Computed values

formula, space group, method, result
ScNbAl2, P4/mmm, r²SCAN, nearest neighbours (Nb–Al) 2.92 Å; nearest neighbours (Sc–Al) 2.92 Å
Cr5Rh6Ga, Immm, r²SCAN, field gradient Vzz (Ga) 1.32 ×10²¹ V/m²; field gradient's asymmetry (Ga) 0.69; quadrupole coupling size (Ga) 5.46 MHz; highest NQR line (Ga) 2.94 MHz
Rb2KMnO4, Imm2, r2SCAN+U, calculated least direct gap 2.22 eV
Sr₂OCN₂, R3̄m, r2SCAN with spin–orbit coupling, valence spin splitting 0.00 meV; valence spin splitting coefficient α 0.00 eV Å; conduction spin splitting 0.00 meV; conduction spin splitting coefficient α 0.00 eV Å
Mo₈VNb₂, P1, r²SCAN, shear modulus 105 GPa; Young's modulus 275 GPa; Poisson ratio 0.31; density 9.60 g/cm³; hydrostatic bulk modulus 247 GPa; universal anisotropy index 0.40
NiMnBaAs₂, I4̄m2, r²SCAN, volume 21 Å³ per atom
ScPt4In3, I4/mmm, r²SCAN, "electrons per atom (filled shells, In 5p) 2.2; band centre from the Fermi level (filled shells, In 5p) -4.35 eV"
beta-sodium acid sulfate, -, GW (G0W0@r2SCAN), calculated band gap 9.8 eV
PuAgCsCl₆, P3̄1c, HSE, calculated band gap 1.8 eV
CsRbH2, P4/mmm, r2SCAN+rVV10 shifted to the HSE06 gap, refractive index at long wavelengths 1.66; electronic permittivity 2.75; refractive index at 589 nm 1.72; birefringence at long wavelengths 0.004; birefringence at 589 nm 0.003; Abbe number 15
Cs4CaHg3F12, Im-3m, r²SCAN, energy above hull 0.0 meV/atom; cohesive energy 3.42 eV/atom; density 6.10 g/cm³; formation energy with spin-orbit coupling -2.578 eV/atom
GaCu₃Pt₄, P4/mmm, r²SCAN, volume 14 Å³ per atom